MoV₅ in #12
functional: MACE-MPA-0 (machine-learned potential)
formation energy: -0.05 eV/atom

CaCu2Si in R-3m, (10-10) surface, 5.9 Å film
functional: PET-OMAD-S (machine-learned potential)
surface energy: 1.48 J/m2

Al₄CuNi₂ in #160, (11-20) facet, 4.1 Å film
functional: r2SCAN meta-GGA
mean distance to the nearest neighbour: 2.413 Å
distance between the film's outermost nuclei: 2.938 Å
shortest distance between two atoms: 2.298 Å

indium antimonide in #156, N_Sb defect, 1 in 18
functional: GGA-PBEsol
calculated gap between filled and empty levels: 0.000 eV